Task: estimate the DD-r²SCAN result for Pt on the Zr site in m-zirconia (overall spin moment 0 μB when the defect charge is 0, 1 μB when it is -1) (remark: one charge is never the lowest (negative U); the host also self-traps holes; such barriers missed their lab check, and real ones can be far lower).
Answer: classical capture barrier from the configuration-coordinate curves (hole capture at charge -1) 0.85 eV and Marcus capture barrier (hole capture at charge -1) 0.75 eV

Task: estimate the hybrid DFT (HSE06) result for Mg on the Si site complexed with a Si vacancy defect in 4H-silicon carbide (Si(k) and Si(k) sites, total magnetization 0 μ_B (q = 0) and 1 μ_B (q = -1), metastable structure at q = 0) (remark: the same atoms are lower as another defect; may be a broken-symmetry spin state; from an extrapolated curve; such barriers missed their lab check, and real ones can be far lower).
Answer: classical capture barrier from the configuration-coordinate curves (hole capture at charge -1) 0.14 eV

Task: estimate the DFT (r2SCAN) result for Mg on the Ga site complexed with a Ga vacancy defect in beta-gallium oxide (C2/m) (first Ga site 4-coordinate by O, mean 1.84 Å, second Ga site 4-coordinate by O, mean 1.84 Å, spin-only moments 2 μB (charge +2) and 1 μB (charge +1)) (remark: the same atoms are lower as another defect; one charge would lose its carrier to a band; from an extrapolated curve; such barriers missed their lab check, and real ones can be far lower).
Answer: classical capture barrier from the configuration-coordinate curves (electron capture at charge +2) 1.66 eV and Marcus capture barrier (electron capture at charge +2) 1.29 eV

Task: estimate the hybrid DFT (HSE06) result for Y on the Hf site complexed with an interstitial H atom in monoclinic hafnium oxide (total magnetization (μB): 1 for q = -1, 0 for q = -2, metastable minimum for q = -2) (remark: one charge is never the lowest (negative U); the pair isn't bound at some charges; one charge would lose its carrier to a band; such barriers missed their lab check, and real ones can be far lower).
Answer: classical capture barrier from the configuration-coordinate curves (electron capture at charge -1) 0.20 eV and Marcus capture barrier (electron capture at charge -1) 0.19 eV